DFT results

| Crystal | System | Theory | Remark | Result |
|---|---|---|---|---|
| gaseous ZrOCl2 | name: dichlorooxozirconium | binary-encounter-Bethe (BEB) theory on Hartree-Fock orbitals with an ωB97M-V threshold | not checked against measurements; Hartree-Fock's electronic state may differ from DFT's | electron-impact total ionization cross section (TICS) at 12 eV 0.107 Å²; electron-impact total ionization cross section (TICS) at 15 eV 1.28 Å²; electron-impact total ionization cross section (TICS) at 20 eV 4.12 Å²; electron-impact total ionization cross section (TICS) at 30 eV 7.66 Å²; electron-impact total ionization cross section (TICS) at 50 eV 10.6 Å²; electron-impact total ionization cross section (TICS) at 70 eV 11.3 Å² |
| parallel-plate capacitor of wurtzite-type Al0.67Sc0.33N(0001) with both Pt(111) plates grounded | 8 cation planes thick, ordered alloy with zigzag chains of the rarer cation, fcc Pt strained to fit the film, abrupt single-domain model, with 1/3 N added for each outermost cation at its top interface | PBEsol on r²SCAN+rVV10 geometries | not checked against measurements | polarisation-induced change in mean electron barrier Δφn (both interfaces, up state minus down state) -0.17 eV; areal energy difference ΔE/A (polarised up minus polarised down) -0.26 J/m^2 |
| hydrogen-passivated Si0.5Ge0.5(100)-(2×1) surface with a single H on every dimer atom | reaction GeH4 → GeH3* + H* (opening one of the surface's Si-Ge bonds), supercell area of 1.22 nm² | HSE06-D3(BJ)//r²SCAN+rVV10 with a ωB97M-V cluster correction | not checked against measurements; one random arrangement of the alloy | reaction energy from the separated reactants to the adsorbed products -0.47 eV |
| gaseous HfCpF2⁻ | singlet, anion of: (cyclopentadienyl)difluorohafnium | ωB97X-D3(BJ) | - | Hirshfeld partial charge on hafnium 0.15 e; Hirshfeld charge on the Cp ligand -0.46 e; q_Hirshfeld per F atom -0.34 e |